DFT results

At the DFT-r2SCAN level, Zn8Ta15WN32 (No. 8) shows a net moment of 0.00 μB per atom. According to DFT-r2SCAN, Tm3S4 (No. 65) (remark: 4f moments left out) has a net moment of 0.00 μB per atom. At the r2SCAN+rVV10 level, MnTa4C2S4 (No. 10) shows a net moment of 0.00 μB per atom. At the DFT-r2SCAN level, CuMg5O6 (No. 12) shows a net moment of 0.00 μB per atom. At the r2SCAN+rVV10 level, Cu2CdGeTeS3 (No. 8) shows a net moment of 0.00 μB per atom. According to DFT-r2SCAN, LaNi2Si2 (I4/mmm) has a net moment of 0.00 μB per atom. According to DFT-r2SCAN, Sc2MgSi2 (No. 127) has a net moment of 0.00 μB per atom. According to DFT-r2SCAN, Mg4Al6O13 (No. 217) has a net moment of 0.00 μB per atom. According to DFT-r2SCAN, FeGaAl (No. 47) has a net moment of 0.00 μB per atom. According to r2SCAN+rVV10, RbGaTe2 (No. 140) has a net moment of 0.00 μB per atom. According to rev-vdW-DF2, MoSi15F64 (No. 215) (remark: the magnetic order is undecided) has a net moment of 0.03 μB per atom. At the DFT-PBEsol level, CuNiS2 (R3m) shows a net moment of 0.00 μB per atom. At the r2SCAN+rVV10 level, Al5Sb3Te3 (No. 17) shows a net moment of 0.00 μB per atom. At the r2SCAN+rVV10 level, Ta6ReAu (No. 200) shows a net moment of 0.00 μB per atom. According to DFT-r2SCAN, Ti15RuS32 (No. 166) has a net moment of 0.03 μB per atom. According to DFT-r2SCAN, ScNiAsO (P4/nmm) has a net moment of 0.00 μB per atom. According to DFT-r2SCAN, MgPt (No. 198) has a net moment of 0.00 μB per atom. At the r2SCAN+rVV10 level, ZnXe7I8F56 (No. 12) shows a net moment of 0.00 μB per atom. According to DFT-r2SCAN, Sm2Ru (Pnma) (remark: 4f moments left out) has a net moment of 0.00 μB per atom. According to r2SCAN+rVV10, Ti5CuSn3 (P63/mcm) has a net moment of 0.26 μB per atom. At the DFT-HSE06 level, LuGa(BO3)2 (R-3) shows a net moment of 0.00 μB per atom. At the r2SCAN+D4 level, Cu2Zn (No. 164) shows a net moment of 0.00 μB per atom. At the DFT-PBEsol level, Zr4TiSiSb2 (No. 140) shows a net moment of 0.00 μB per atom. According to DFT-r2SCAN, YZr2N2 (No. 71) has a net moment of 0.00 μB per atom. At the HSEsol level, Ag32Zr7SiSe32 (I-42m) shows a net moment of 0.00 μB per atom. According to HSEsol, Cs4Sc3GaP8S28 (No. 5) has a net moment of 0.00 μB per atom. According to HSE06+D3, In3Ga5O12 (Ia-3d) has a net moment of 0.00 μB per atom. According to DFT-r2SCAN, Bi2In3O8 (Pm) has a net moment of 0.00 μB per atom. According to r2SCAN+rVV10, BaSm2O4 (Pnma) (remark: 4f moments left out) has a net moment of 0.00 μB per atom. According to rev-vdW-DF2, Ge3TeS2 (No. 156) has a net moment of 0.00 μB per atom. At the r2SCAN+rVV10 level, TlSeS2 (No. 1) shows a net moment of 0.00 μB per atom. At the DFT-r2SCAN level, Zr3TlC (No. 63) shows a net moment of 0.00 μB per atom.